formula, space group, case, method, remark, result, experimental value
Cs5Sr2BiSb2, #107, -, GGA-PBE, -, ΔEf -0.56 eV atom⁻¹, -
TaMoC2(100) surface, #44, 5.9 Å slab, vdW-DF2, -, theoretical bandgap 0.00 eV, -
FeB-type TiSi, Pnma, "(001) surface, 5.0 Å film", r2SCAN meta-GGA, -, density of states within about 0.2 eV of the Fermi energy 1.098 states/eV per atom, -
ordered Mg0.5Zn0.5O, #160, (0001) biaxial strain ε = +3% (a {111} plane of the underlying cubic structure), HSE06 hybrid DFT, -, theoretical largest spacing between adjacent energy levels near the Fermi level 3.155 eV; theoretical occupied-unoccupied gap 3.155 eV, Mg0.5Zn0.5O (alloy): band gap = 4.5 eV (film)
Lu2CaS4, I41/amd, -, GGA-PBE, -, theoretical largest spacing between adjacent energy levels near the Fermi level 2.684 eV; theoretical occupied-unoccupied gap 2.684 eV, -
CaAgAs, #157, "V_As^{0} (next to 6 Ag and 3 Ca), 27-atom host supercell", HSE06 hybrid DFT, doubtful, total spin moment ms of the cell 0.000 Bohr magnetons; highest spin magnetic moment among all atomic sites 0.000 Bohr magnetons, -
MnCoB, #69, -, PET-OMat-S (machine-learned potential), -, volume 8.8 Å^3/atom, -
CdInAlO4(11-20) surface, #160, 6.7 Å slab, GGA-PBE, -, average nearest-neighbour interatomic distance 1.977 angstrom; film thickness t from the outermost nuclear positions 5.763 angstrom; minimum distance between any two atoms 1.789 angstrom, -
B1 ZrN, -, "N_i^{0}, N-rich limit, 32-atom supercell", AM05, doubtful: it includes the strain energy of another functional's geometry, E_form 2.74 eV, -
Hf2Zr2CN3, #187, "N_C^{0}, 32-atom supercell, referenced to the pure elements", RPBE, doubtful: it includes the strain energy of another functional's geometry, E_form -1.70 eV, -
Nb4RuAlC2, #164, "B_C (site 1 of 3), 25% B doping", GGA-PBE, "doubtful: the average over energy may be far from the value at the Fermi level itself, and can even change the other way", density of states within about 0.4 eV of the Fermi energy 0.500 states/eV per atom, -
ScGaO3, #155, -, GGA-PBE, -, conduction-band effective mass 0.46 m₀, -